{"formula": "HfZrAs2S2", "sg": "C2", "case": "Ge substituting for As, 1 in 10", "xc": "BEEF-vdW", "remark": "doubtful: it includes the strain energy of another functional's geometry", "ΔE_sub [eV]": 0.87}
{"formula": "CuMnZrS4", "sg": "Imma", "xc": "DFT (r2SCAN)", "electronic density of states near the Fermi level (within about 0.4 eV) [states/eV per atom]": 0.289, "spin polarization near the Fermi level [%]": 87.77, "maximum local spin moment [μB]": 3.969}
{"formula": "LaPd4Ag2", "sg": "I4/mmm", "case": "neutral Ag vacancy (V(Ag)), 28-atom supercell, elemental reference states", "xc": "r2SCAN+SOC", "remark": "doubtful: it includes the strain energy of another functional's geometry", "E_form [eV]": 1.50}
{"formula": "Hf4SSe7", "sg": "P3m1", "case": "neutral Se vacancy (V(Se)) (site 4 of 7), 36-atom supercell, elemental reference states", "xc": "rev-vdW-DF2", "remark": "doubtful", "E_form [eV]": 3.62}